Crystal, Space group, Method, Mean energy of the longitudinal polar phonons [meV]
InNbO4, P2/c, DFT (r2SCAN), 76
ZnRh2Se4, Fd-3m, DFT (r2SCAN), 19
alpha-BeO, -, DFT (r2SCAN), 137
Ge3Sb2O9, P63/m, r2SCAN+rVV10 and r2SCAN, 62
BiTa3(PO4)6, R3, DFT (r2SCAN), 80
defect chalcopyrite CdGa2S4, I-4, DFT (r2SCAN), 36
AgCuIn2Te4, I-4, r2SCAN+rVV10 and r2SCAN, 20
GeSe2, Fdd2, r2SCAN+rVV10 and r2SCAN, 23
NaNbSe2, P63/mmc, DFT (r2SCAN), 25
Hf2TeS6, C2/m, r2SCAN+rVV10 and r2SCAN, 28
C7H6N4Zn, C2/c, r2SCAN+rVV10 and r2SCAN, 40
K2Se3, Cmc21, r2SCAN+rVV10 and r2SCAN, 19
Na4NpO4(OH)3·2H2O, P-1, DFT (r2SCAN), 57
La2YScS6, P21/c, DFT (r2SCAN), 37
AgAlTeS, Cc, r2SCAN+rVV10 and r2SCAN, 36
GeS2, I-42d, DFT (r2SCAN), 36